- Mo_2/θ-TaN(0001)-Ta (clean surface, Ta-terminated), lowest total energy among the structures sampled, no cluster-surface reaction: PBEsol (remark: the same calculation in r2SCAN+rVV10 missed its lab check) energy released per atom when isolated adatoms aggregate into the cluster (positive if exothermic) 0.44 eV, energy cost of splitting off one atom as an isolated adatom 0.89 eV, energy per atom relative to the bulk metal 0.78 eV, per-atom atomization energy of the supported cluster, to free atoms and the bare surface 6.34 eV